DFT results

Calculations on the ligand transfer F* + AlCl(CH3)2 → CH3* + AlFCl(CH3), which hands CH3 to a top Al atom (originally bonded to 5 F) on α-AlF3(11-20) (1.39 nm² cell) with r²SCAN+rVV10 yield a C-Al distance at the transition state (a bond that the reaction forms) of 2.01 Å, a Al-F distance at the transition state (a bond that the reaction forms) of 1.73 Å, a Al-C distance at the transition state (a bond that the reaction breaks) of 2.48 Å, a F-Al distance at the transition state (a bond that the reaction breaks) of 1.97 Å and a lower bound on the transition state's imaginary frequency of 167 cm-1.